r²SCAN gives S at the (21-31) twin boundary in hcp Ru (interstitial, 1.07 solute atoms per nm²) a smallest distance between an sulfur atom and any ruthenium atom of 2.21 angstrom, a Bader charge on the sulfur solute of -0.57 e and a change in grain boundary normal expansion with respect to the clean boundary of 0.10 angstrom.